Formula  Symmetry  Method  Remark  Formation energy per atom [eV atom⁻¹]
BaSrTi<sub>2</sub>O<sub>6</sub>  P4/mmm, #123  PBEsol  -  -3.25
MoReS<sub>4</sub>  Cm, #8  MACE-MPA-0 (machine-learned potential)  doubtful: it includes the strain energy of another functional's geometry  -0.60
Y<sub>2</sub>Ga<sub>3</sub>Al<sub>3</sub>N<sub>8</sub>  Pm, #6  PBEsol  -  -1.06
Co<sub>4</sub>CuSi<sub>7</sub>  P-43m, #215  MACE-MPA-0 (machine-learned potential)  -  -0.38